[PET-OMat-S (machine-learned potential)] Ti3ZnC2 (P63/mmc), neutral Zn vacancy, 48-atom cell, from the pure elements: E_form = 1.62 eV
[rVV10] trigonal Sn2WMoS8 (No. 156), neutral antisite S on the Sn sublattice (S_Sn) (site 1 of 2), pure-element reservoirs, 36-atom supercell: E_form = 1.11 eV
[HSE06] orthorhombic CoPTe (No. 31), neutral antisite Co on the P sublattice (Co_P), pure-element reservoirs, 24-atom supercell (remark: doubtful: it includes the strain energy of another functional's geometry): E_form = 3.20 eV
[mBEEF] monoclinic PdAgO2 (No. 10), neutral vacancy on the Pd sublattice (V_Pd) (6-fold site), pure-element reservoirs, 24-atom supercell (remark: doubtful: it includes the strain energy of another functional's geometry): E_form = 4.26 eV
[PBEsol] Cs2PtH4 (P42/mnm), neutral H vacancy (site 2 of 2), 28-atom cell, from the pure elements: E_form = 1.55 eV
[HSE06] triclinic TiMo3Se3Te5 (No. 1), neutral vacancy on the Te sublattice (V_Te) (site 1 of 5), pure-element reservoirs, 24-atom supercell (remark: doubtful: it includes the strain energy of another functional's geometry): E_form = 3.04 eV
[r²SCAN+SOC] triclinic Pb7SnSe8 (No. 2), neutral vacancy on the Se sublattice (V_Se) (site 2 of 4), pure-element reservoirs, 32-atom supercell (remark: doubtful: it includes the strain energy of another functional's geometry): E_form = 2.05 eV
[MACE-MPA-0 (machine-learned potential)] rhombohedral InAl2BP4 (No. 160), neutral vacancy on the B sublattice (V_B), pure-element reservoirs, 32-atom supercell: E_form = -0.36 eV